Calculated properties

hybrid DFT (HSE06) run on ordered Ga0.5Al0.5N (P3m1, trigonal) finished: magnetic moment = 0.0 μB per atom
hybrid DFT (HSE06) run on AgAl3As2Te2 (P-4m2, tetragonal) finished: formation energy = -0.5 eV per atom
r2SCAN+rVV10 run on pyrophyllite dehydroxylate (Al2O11Si4) finished: lattice thermal conductivity in its best direction at 300 K by the Boltzmann equation in r2SCAN = 12.13 W/(m K)
r2SCAN+DMFT at 600 K with a fixed double counting, paramagnetic, with an assumed rate for phonons run on Fe4GeRh (P4/mmm, tetragonal) finished: resistivity at 600 K by DMFT = 122 μΩ cm, Seebeck coefficient at 600 K by DMFT = 5.5 μV/K
DFT (r2SCAN) run on O2Zr5 (C2/c, monoclinic) finished: plasma energy in r2SCAN = 1.99 eV, resistivity at 300 K of a square wire 8 nm wide in r2SCAN = 113.8 μΩ cm, phonon-limited resistivity at 77 K by Ziman's formula in r2SCAN = 10.76 μΩ cm, Drude lifetime of the electrons at 300 K in r2SCAN = 15.5 fs, rise of the phonon-limited resistivity with temperature at 300 K in r2SCAN = 0.378 % per K, ratio of the highest to the lowest resistivity by direction in r2SCAN = 1.77
DFT (r2SCAN) run on BaO3Pt (Pm-3m, cubic) finished: least plasma energy over polarisations = 4.86 eV, ratio of the second-greatest to the greatest of the three principal plasma energies = 1, share of sunlight that a flat surface absorbs = 47 %, transmittance of daylight through a film 200 nm thick = 0.00 %, plasmonic quality −ε1/ε2 at 555 nm = 0.25, reflectance at 555 nm = 31 %
hybrid DFT (HSE06) run on InKTe2 (I4/mcm, tetragonal) finished: lattice thermal conductivity in its best direction at 300 K by the Boltzmann equation in HSE06 = 2.28 W/(m K)
DFT (r2SCAN) run on C2Nb2V (R3m, rhombohedral) finished: volume = 12 Å³ per atom
hybrid DFT (HSE06) run on BaMgCoN2 (C2/m) finished: calculated least direct gap = 1.72 eV
r2SCAN+U run on CoCu2O5Si (C2/c, monoclinic) finished: volume = 11 Å³ per atom
DFT (r2SCAN) run on Pd2SiY (Pnma, orthorhombic) finished: highest vibration at Γ, without the longitudinal shift = 343 cm⁻¹, lowest optical vibration = 62 cm⁻¹, frequency of Y in step with its own copies = 144 cm⁻¹
DFT (r2SCAN) run on In5Y3 (Cmcm, orthorhombic) finished: shear modulus = 28 GPa, Young's modulus = 73 GPa
DFT (r2SCAN) run on 1T-Se2Ti finished: magnetic moment = 0.0 μB per atom
DFT (r2SCAN) run on Cd4LiSr(0001) surface (P6/mmm, hexagonal) finished: surface energy = 0.6 J/m²
hybrid DFT (HSE06) run on InSiS (R-3m) finished: calculated band gap = 1.7 eV
DFT (r2SCAN) run on ScFe4Si2 (Pnnm) finished: magnetic moment = 0.0 μB per atom
Boltzmann equation in the hybrid HSE06 run on orthorhombic La2O5Ti, temperature: 300 finished: mean width of the phonons, as a share of their frequency, at 300 K by the Boltzmann equation in HSE06 = 4.04 %, share of the lattice thermal conductivity that is tunnelling between modes at 300 K by the Boltzmann equation in HSE06 = 18.29 %
DFT (r2SCAN) run on InMgSc3(0 0 1) surface (Cmcm, orthorhombic) finished: work function = 3.6 eV
DFT (r2SCAN) run on TiSnSb (Fddd) finished: formation energy = -0.3 eV per atom
DFT (r2SCAN) run on NdNiPt2Si (P4mm, tetragonal) finished: product of λ and the phonons' mean square energy in r2SCAN = 142 meV², logarithmic mean energy of the phonons that couple = 14.9 meV
Boltzmann transport at a constant relaxation time (r2SCAN's bands fitted to HSE06's, with spin-orbit coupling) run on P6S18Zn4 (C2/m, monoclinic), temperature: 900, bands: hse06, doping: 19 finished: Seebeck coefficient with 10¹⁹ holes per cm³ at 900 K from the bands alone = 502 μV/K, conductivity mass with 10¹⁹ holes per cm³ at 900 K = 2.66 mₑ, complexity factor with 10¹⁹ holes per cm³ at 900 K = 0.5, peak power factor with holes at 900 K for 10 fs = 12.9 μW/(cm K²), peak power factor with holes at 900 K for 10 fs along the best axis = 30.8 μW/(cm K²), ratio of the best axis's peak power factor with holes at 900 K to the worst axis's at that doping = 9.0
r2SCAN+U run on La3MoO6 (R-3) finished: volume = 17 Å³ per atom
Boltzmann equation in the hybrid HSE06 run on FeGe2LiO6 (C2/c, monoclinic) finished: share of the lattice thermal conductivity that is tunnelling between modes at 300 K by the Boltzmann equation in HSE06 = 9.02 %, mean width of the phonons, as a share of their frequency, at 300 K by the Boltzmann equation in HSE06 = 2.56 %
DFT (PBEsol) run on Ca2Se3Y (P-3m1, trigonal) finished: magnetic moment = 0.0 μB per atom